First-principles data

compound	symmetry	case	method	remark	result
reaction Cu(hfac)(cod)* → Cu(cod)* + hfac* on Al-terminated θ-CuAl2(001) precovered with 21.9 Cu per nm²	-	1.83 nm² cell, cod: 1,5-cyclooctadiene, hfac: hexafluoroacetylacetonate	harmonic transition-state theory on RPBE//rev-vdW-DF2	the surface itself rearranges; the layer rearranges into a lower form than its reference; an adsorbed state may be short-lived; it may split as it lands; the saddle has no imaginary mode on a rigid slab; counts from the reactant's rearranged layer; the layer is metastable; an earlier saddle may be higher; may be too fast, as any rise to the separated fragments isn't counted; the reactant is unbound in this method, so this means little	log10 of the forward rate constant in s⁻¹ (200 °C) 9.4; log10 of the forward rate constant in s⁻¹ (300 °C) 9.9; log10 of the forward rate constant in s⁻¹ (400 °C) 10.2
β-trisilicon tetranitride	P6_3/m	Al incorporated on the Si sublattice complexed with O incorporated on the N sublattice, 3-coordinate N site, mean N–Si bond length 1.73 Å, spin-only moments 1 μB (charge -1) and 0 μB (charge -2)	HISS	one charge is never the lowest (negative U); the pair isn't bound at some charges; such values missed their lab check	vertical emission energy if radiative (electron capture at charge -1) 0.36 eV; vertical photoionization energy (electron release from charge -2) 3.13 eV; vertical emission energy if radiative (hole capture at charge -2) 3.49 eV; vertical photoionization energy (hole release from charge -1) 6.26 eV